First-principles data

With DFT (r2SCAN), we obtain for Cu on the Mn site in K2MnSe2 (Ibam, no. 72) (on 1 of 6 sublattice sites) (remark: not the ground state) a net spin moment of the cell of 24 μB and a largest spin moment on one atom of 4.413 μB.
With hybrid DFT (HSE06), we obtain for a (100)-oriented film of BiCaPd (≈11-Å-thick layer, indices in the ordered crystal's lattice basis) a work function of 3.90 eV.
With r2SCAN+D3(BJ), we obtain for a freestanding sheet of Hf3Te8V (R-3m, no. 166) (2L) (remark: doubtful) a largest spin moment on one atom of 1.922 μB.
With hybrid DFT (HSE06), we obtain for a neutral H interstitial in AsCd4P2Rb (R-3m, no. 166) (32-atom supercell) a calculated widest gap near the Fermi level of 0.322 eV and a calculated gap between filled and empty levels of 0.000 eV.
With DFT (r2SCAN), we obtain for a neutral Mo vacancy in BaMo6Te8 (R-3, no. 148) (30-atom supercell, referenced to the pure elements) a formation energy of 2.04 eV.
With r2SCAN+rVV10, we obtain for a (111) slab of In2OTi6 (Fm-3m, no. 225) (film thickness 9.5 Å) a surface energy of 2.26 J/m2.
With PET-OMat-S (machine-learned potential), we obtain for Ru on the Ti site (15-fold site) in hexagonal Si3Ti5 (on 1 of 20 sublattice sites) a substitution energy of 0.39 eV.
With hybrid DFT (HSE06), we obtain for Ag on the Li site (3-fold site) in anticotunnite Li2O (on 1 of 32 sublattice sites) a lattice constant a of 5.147 Å, a lattice constant b of 3.132 Å, a lattice constant c of 5.844 Å, a mean distance from the doped site to its 3 nearest neighbours of 2.294 Å and a change in volume per atom of 4.163 %.
With WC, we obtain for the (110) surface of ZrRhCuIn (F-43m) (9.1 Å film) (remark: doubtful: it includes the strain energy of another functional's geometry) a surface energy of 1.74 J/m2.
Calculations on Ir on the Cu site in CsCl-type CuPd (on 1 of 16 sublattice sites) with DFT (r2SCAN) yield a density of states within about 0.4 eV of the Fermi level of 0.803 states/eV per atom.
Calculations on the (001) surface of Co4Ni (Immm) (18.3 Å film) with DFT (PBEsol) yield a density of states within about 0.2 eV of the Fermi level of 1.151 states/eV per atom, a spin polarisation near the Fermi level of -74.84 % and a largest spin moment on one atom of 1.863 μB.
Calculations on Cu3Ti5 (Im-3m, no. 229) with MACE-MPA-0 (machine-learned potential) yield a volume of 14.8 Å³/atom.